compound; case; functional; WBI of the B–O bond to the leaving group; net atomic charge of the boron centre from intrinsic atomic orbitals [e]; IAO charge q(O) of the leaving atom [e]
second intermediate in the aqueous cleavage of the B-O bond of B(OH)2-OSi(OH)3 (a cluster model of borosilicate glass) by water; "4 further explicit waters, in pure water, associative path; at this point: adduct"; ωB97M-V/SMD//B3LYP-D4; 0.68; 0.88; -0.89
second intermediate in the aqueous cleavage of the B-O bond of BF2-OSi(OH)3 (a cluster model of borosilicate glass) by HF with HCl; "3 further explicit waters, etchant at 1 mol/L, its parts already together, associative path; at this point: adduct"; ωB97M-V/SMD//B3LYP-D4; 0.60; 1.09; -0.76